DFT results

Si-I, interstitial vanadium atom, charge +1, spin 2, about D2d symmetry, nucleus: Si with 4 Si at 2.35 to 2.42 Å and 1 V at 2.75 Å, 2.75 Å from the atom with the most spin, mean of 2 alike by DD-PBE0 on HSE06 geometries (remark: the ground state is unsure; the isotropic part lacks core polarization) -> isotropic ²⁹Si hyperfine coupling a 1.42 MHz, axial ²⁹Si hyperfine coupling b (A∥ = a + 2b) -2.28 MHz